Calculated properties

formula & symmetry & functional & result \\
\hline
ordered In$_{0.25}$Ga$_{0.75}$N & P-4m2 & r2SCAN meta-GGA & formation energy -0.46 eV/atom \\
WYBaRbO$_6$ & P4$_2$/mmc & r2SCAN meta-GGA & compression modulus 146 GPa \\